r2SCAN+rVV10 predicts that tricarbonyl(trimethylenemethane)ruthenium adsorbed on a full inhibitor layer of (dimethylamino)trimethylsilane (bound by SiMe3(NMe2) → SiC5H14N* + ½ H2; 1.9 per nm²) on pristine Cu(110) (simulation cell cross-section 1.08 nm²) has a minimum O(molecule)–Cu(surface) distance of 3.18 angstrom, a z(Ru, precursor) − z(top heavy atom, undisturbed layer) of 1.1 angstrom and a net charge of the adsorbed molecule by Bader charge analysis of -0.04 e. ωB97M-V//r2SCAN+rVV10 predicts that the reaction C6H6O3P* + H* → PhPO3H2 at a full inhibitor layer of phenylphosphonic acid (bound by PhPO3H2 + OH* → PC6H5O3* + H* + H2O; 3.3 per nm²) on amorphous HfO2 with 6.7 OH per nm² (1.19 nm² cell) (remark: r2SCAN+rVV10 missed its lab check on layers' densities and losses; one patch of a glass that a learned potential made) has a ΔEr (gaseous product desorbed) of 4.58 eV. transition-state theory on rev-vdW-DF2//r2SCAN+rVV10 gives the reaction Ru(tmm)(CO)3 → C7H5O3Ru* + H* (by C-H scission, and then H2O leaves to the gas; Ru(tmm)(CO)3 = tricarbonyl(trimethylenemethane)ruthenium) at a full inhibitor layer of (dimethylamino)trimethylsilane (bound by SiMe3(NMe2) + H* → SiC3H9* + C2H7N; 2.8 per nm²) on w-CoO(0001) with a bridging OH density of 5.7 × 10¹⁴ cm⁻² (Co native oxide model) (1.40 nm² supercell, gas pressure 10 Pa) (remark: not checked against measurements; an unconfirmed saddle; this method nearly closes the oxide's gap; with estimated vibrations) a log10 of the site-normalized net reaction rate in s⁻¹ at 150 °C, with competing channels neglected of -38.5, a log10 of the site-normalized net reaction rate in s⁻¹ at 250 °C, with competing channels neglected of -30.6 and a log10 of the site-normalized net reaction rate in s⁻¹ at 350 °C, with competing channels neglected of -25.2. transition-state theory on HSE06-D3(BJ)//r2SCAN+rVV10 predicts that tetrakis(tert-butoxo)hafnium adsorbed on a-Al2O3 with 7.2 F/nm² (2.22 nm² supercell, gas pressure 10 Pa) (remark: not checked against measurements; includes a rearrangement of the surface; one patch of a glass that a learned potential made; the slab has a lower form) has a log10 θeq of the intact molecule at 250 °C, neglecting reactions of 0.0. rev-vdW-DF2//r2SCAN+rVV10 predicts that the reaction [C4H9O3P]H* + Hf(NMe2)4 → [C4H9O3P]Hf(NMe2)3* + HNMe2 (Hf(NMe2)4 = tetrakis(dimethylamido)hafnium) at a full inhibitor layer of butylphosphonic acid (bound by BuPO3H2 + OH* → PC4H10O3* + H2O; 3.4 per nm²), less one molecule per cell, on a-MoO3 surface (4.1 OH nm⁻²) representing the native oxide of molybdenum (simulation cell cross-section 1.46 nm²) (remark: not checked against measurements; may be too low, as electrons probably enter the slab's coarsely sampled conduction band; one patch of a glass that a learned potential made; the reference layer relaxed to a lower form) has a ΔEr for forming the adsorbed products from the non-interacting reactants of -2.84 eV. transition-state theory on ωB97M-V//r2SCAN+rVV10 predicts that the reaction O-[C10H23Si]* + MoO2Cl2 → O-MoOCl2(O[C10H23Si])* at a full inhibitor layer of (dimethylamino)dimethyl(octyl)silane (bound by SiMe2(nOct)(NMe2) + H* → SiC10H23* + C2H7N; 2.8 per nm²) on amorphous SiO2 surface with an OH density of 4.1 nm⁻² (1.45 nm² supercell, gas pressure 10 Pa) (remark: not checked against measurements; an unconfirmed saddle; one patch of a glass that a learned potential made; the product can fall back, so it assumes a further step that takes 1 s; the slab has a lower form; with estimated vibrations) has a log10 of the site-normalized net reaction rate in s⁻¹ at 250 °C, with competing channels neglected of -14.3, a log10 of the site-normalized net reaction rate in s⁻¹ at 400 °C, with competing channels neglected of -12.5 and a log10 of the site-normalized net reaction rate in s⁻¹ at 550 °C, with competing channels neglected of -12.6. r2SCAN+rVV10 predicts that the reaction [C6H8]H* + RuO4 → [C6H8]ORuO2(OH)* at a full inhibitor layer of 1-hexyne (bound by BuCCH → C6H9* + ½ H2; 6.3 per nm²) on pristine Ru(0001) (simulation cell cross-section 1.57 nm²) (remark: not checked against measurements) has a ΔEr for forming the adsorbed products from the non-interacting reactants of -1.54 eV. r2SCAN+rVV10 predicts that the reaction Mo(CO)6 → Mo(CO)5* + CO* on clean TiN (100) facet (simulation cell cross-section 1.16 nm²) (remark: not checked against measurements) has a ΔE_rxn (separated reactants → adsorbed products, surface annealed) of -2.49 eV. rev-vdW-DF2//r2SCAN+rVV10 predicts that the reaction [C4H9S]* + HfCl4 → Cl* + [C4H9S]HfCl3* at a full inhibitor layer of butanethiol (bound by BuSH → C4H9S* + ½ H2; 5.3 per nm²), less one molecule per cell, on W(110), with half a layer of O in threefold hollows (2×1) (1.70 nm² cell) (remark: not checked against measurements; the reference layer relaxed to a lower form) has a ΔEr for forming the adsorbed products from the non-interacting reactants of -0.59 eV and an energy of the separated products relative to the separated reactants of 1.29 eV. r2SCAN+rVV10 predicts that the reaction PH2(tBu) → PH2* + tBu* (opening one of the surface's Si-Ge bonds; PH2(tBu) = (tert-butyl)phosphine) on H-terminated Si0.5Ge0.5(100)-(2×1) (one H per dimer atom) (simulation cell cross-section 1.22 nm²) (remark: this method missed its lab check on barriers; a lower path may exist; one random arrangement of the alloy) has an activation barrier relative to the adsorbed state of 2.09 eV and a ΔETS (vs. separated reactants) of 1.73 eV. transition-state theory on optB88-vdW//r2SCAN+rVV10 gives the reaction N-H* + HfCp(NMe2)3 → N-Hf(C5H5)(NMe2)2* + HNMe2 (HfCp(NMe2)3 = (cyclopentadienyl)tris(dimethylamido)hafnium) on β-Si3N4(0001) surface terminated with 6.0 Si-H and 6.0 NH groups per nm² (1.50 nm² supercell, gas pressure 10 Pa) (remark: r2SCAN+rVV10 missed its lab check on sticking probabilities) a kB T² d ln k/dT for the reaction from the adsorbed state at 250 °C of 1.64 eV, a log k (base 10, k in s⁻¹) for the surface reaction from the adsorbed state at 250 °C of -6.5, a log10 of the rate constant of the reverse reaction in s⁻¹ at 250 °C of 9.2 and a log10 of the probability of reaction per gas-surface collision at 250 °C of -17.2. transition-state theory on rev-vdW-DF2//r2SCAN+rVV10 gives H2 adsorbed on amorphous WO3 with 4.1 OH per nm² (a model of tungsten's native oxide), carrying the product of O-H* + Ru(C6H6)(chd) → O-Ru(C6H6)(chd·H)* (simulation cell cross-section 1.46 nm²) (remark: not checked against measurements; one patch of a glass that a learned potential made) a base-10 logarithm of the rate constant for desorption of the intact molecule in s⁻¹ at 150 °C of 12.1, a base-10 logarithm of the rate constant for desorption of the intact molecule in s⁻¹ at 250 °C of 12.1, a base-10 logarithm of the rate constant for desorption of the intact molecule in s⁻¹ at 350 °C of 12.1 and a base-10 logarithm of the rate constant for desorption of the intact molecule in s⁻¹ at 450 °C of 12.1.